DFT results

Calculations on CrAl2S4 in Fd-3m, #227 with DFT (r2SCAN) yield a per-atom electron population of the occupied Al(3p) states of 1.7, a per-atom electron population of the occupied Cr(3d) states of 4.7, an occupied Cr 3d band centre relative to EF of -1.78 eV, a per-atom electron population of the occupied S(3p) states of 4.7 and an occupied S 3p band centre relative to EF of -3.83 eV.